First-principles data

free-standing (001) slab of polar orthorhombic (Pca21) ZrO<sub>2</sub> with 6 cation layers, polar c axis, 1×2 supercell, 1 OH⁻ adsorbed on the positive surface and as many H⁺ on the negative surface per 53 Å² cell by r2SCAN+rVV10 (remark: not checked against measurements; includes the effect of the field from its faces' net charge) → excess stress per face along the cell's 5.06 Å edge (positive if tensile) -1.35 N/m, excess stress per face perpendicular to the cell's 5.06 Å edge (positive if tensile) 2.91 N/m, magnitude of the shear excess stress per face along the cell's 5.06 Å edge 0.35 N/m
amorphous Si<sub>3</sub>N<sub>4</sub> with NH<sub>2</sub> and NH surface densities of 4.3 and 4.3 nm⁻², respectively, Cl atom (bonded to Hf; one of 4 alike) of intact adsorbed HfCl4, coverage = 0.86/nm2 by PBEsol ΔSCF on r2SCAN+rVV10 geometries (remark: its lab check passed, but had no case like this; one small patch, and a learned potential made the glass; the surface is metastable, as it has a lower form) → core-level Cl 2p3/2 binding energy (from the vacuum level of the adsorbate-free surface, calibrated to one measured line) 202.43 eV